| crystal | functional | remark | electron Schottky barrier [eV] | hole Schottky barrier [eV] |
|---|---|---|---|---|
| film of hexagonal tungsten mononitride (10-10) on low-BaSi2O5(100) | r2SCAN+rVV10 with HSE06 band edges | this method failed a lab check: a barrier's change between two metals on one substrate | 5.24 | 1.44 |
| tantalum nitride on top of InGaP2(110) | r2SCAN with HSE06 band edges | this method failed a lab check: a barrier's change between two contacts on one III–V crystal; this method failed a lab check: a barrier's change between two nitrides or other such compounds on Si or Ge | 0.70 | 1.04 |